Simulation summary

Formula; Space group; Method; Result
Ag3InAl2Se6; I-4; r2SCAN+rVV10; 16 component of the elastic stiffness tensor in Voigt notation 0.7 GPa
Cr2Ti4O11; P-1; r2SCAN+U; "24 component of the elastic stiffness tensor in Voigt notation 21.8 GPa; 25 component of the elastic stiffness tensor in Voigt notation 13.5 GPa; 26 component of the elastic stiffness tensor in Voigt notation 3.3 GPa; 34 component of the elastic stiffness tensor in Voigt notation 14.2 GPa; 35 component of the elastic stiffness tensor in Voigt notation 2.0 GPa; 36 component of the elastic stiffness tensor in Voigt notation 17.9 GPa"